SrGe$_3$Si$_4$ (space group Cm, #8) / r2SCAN meta-GGA / mass density: 4.08 g cm⁻³ / E$_{hull}$ (compound itself excluded from the hull): 160 meV per atom / cohesive energy per atom: 4.07 eV/atom / DOS at the Fermi level: 0.14 per eV per atom
K$_4$Mg$_3$ZnAs$_4$ (space group P$\bar{4}$2m, #111) / r2SCAN meta-GGA / mass density: 3.17 g cm⁻³ / E$_{hull}$ (compound itself excluded from the hull): 10 meV per atom / cohesive energy per atom: 2.57 eV/atom
Li$_3$InP$_2$(102) surface (space group P4$_2$/nmc, #137) / r2SCAN meta-GGA / ionization potential: 3.8 eV
Ba$_2$Zn$_5$O$_7$ (space group Cmc2$_1$, #36) / r2SCAN meta-GGA / net magnetic moment μ: 0.0 μ_B/atom
LuMnO$_3$ (space group Pnma, #62) / r2SCAN+U / net magnetic moment μ: 0.8 μ_B/atom
CuBe$_2$BS$_4$ (space group I$\bar{4}$2m, #121), carriers: electrons / PBEsol, with the gap widened to HSE06's / optical dielectric constant ε$_∞$ with the gap opened to match HSE06: 5.9 / static permittivity ε$_s$ (HSE06-corrected band gap): 7.6
bixbyite In$_2$O$_3$ / r2SCAN meta-GGA / mass density: 7.04 g cm⁻³ / E$_{hull}$ (compound itself excluded from the hull): -519 meV per atom / cohesive energy per atom: 4.51 eV/atom [lab value: density 7.18 g/cm³ (cubic, 298 K), cohesive energy 4.46 eV per atom (heats of formation)]
K$_2$HfTe$_2$Cl (space group P6$_3$/mmc, #194) / r2SCAN+rVV10 (remark: the magnetic order is undecided) / largest atom-resolved magnetic moment: 0.44 μ_B / saturation magnetization: 0.06 T / spin polarization ratio at the Fermi energy (absolute value): 16 % / energy change from FM to the most stable non-FM ordering: 0.0 meV per magnetic atom
In$_2$S$_3$ (space group Cm, #8) / r2SCAN meta-GGA / mass density: 4.54 g cm⁻³ / E$_{hull}$ (compound itself excluded from the hull): 33 meV per atom / cohesive energy per atom: 3.47 eV/atom [lab value: In2S3 (I41/amd): cohesive energy 3.45 eV per atom (heats of formation); In2S3 (β, I41/amd): density 4.613 g/cm³ (single crystal)]
AgIrS2 (space group R-3m) / HSE06 hybrid DFT / E$_f$: -0.5 eV/atom
LiMnN$_2$(112) surface (space group I$\bar{4}$2d, #122) / r2SCAN meta-GGA / specific surface energy: 1.2 J m-2
CuNi$_5$S$_4$ (space group C2, #5), spin-orbit: if heavy / r2SCAN meta-GGA / ρ(300 K) for 8 nm × 8 nm wire (r2SCAN, SOC-corrected where applicable): 46.1 μΩ·cm
Zr$_8$Tc (space group C2/m, #12), spin-orbit: if heavy / anisotropic Eliashberg theory in r2SCAN / anisotropic Migdal–Eliashberg critical temperature T$_c$ (r²SCAN, SOC-corrected where applicable): 3.8 K
Mg$_2$In$_4$Se$_3$S$_5$ (space group R3m, #160) / HSE06 hybrid DFT / theoretical minimum direct band gap: 2.27 eV
LuB$_3$C (space group P4/mbm, #127) / r2SCAN meta-GGA / root mean square Fermi velocity: 8.12 10⁵ m/s / a-axis plasma frequency: 3.92 eV / b-axis plasma frequency: 3.92 eV / plasma frequency for light polarized along c: 7.46 eV
LaAcO$_2$Te (space group I4mm, #107) / r2SCAN+rVV10 / E$_f$: -3.3 eV/atom
NiAu$_6$ (space group R$\bar{3}$m, #166) / r2SCAN meta-GGA / net magnetic moment μ: 0.1 μ_B/atom
Mg2Cu (space group Fddd) / r2SCAN meta-GGA / bulk modulus B: 62 GPa
LiIrSe2 (lithium iridium selenide) (space group R-3m) / r2SCAN+rVV10 / atomic volume: 18 Å3/atom
Na$_7$Au$_9$S$_8$(001) surface (space group C2, #5) / DFT (PBEsol) / ionization potential: 4.1 eV
LiScAl$_2$ (space group P4/mmm, #123) / r2SCAN+rVV10 / shear modulus: 41 GPa / Young's modulus: 102 GPa
BaLaMgTaO$_6$ (space group P2$_1$, #4) / r2SCAN meta-GGA / net magnetic moment μ: 0.0 μ_B/atom
NaPS$_2$ (space group Cc, #9) / DD-r2SCANH / theoretical bandgap energy: 3.0 eV
Sc4N3 (space group C2/m) / r2SCAN meta-GGA / mass density: 3.97 g cm⁻³ / E$_{hull}$ (compound itself excluded from the hull): 12 meV per atom / cohesive energy per atom: 6.23 eV/atom / DOS at the Fermi level: 0.31 per eV per atom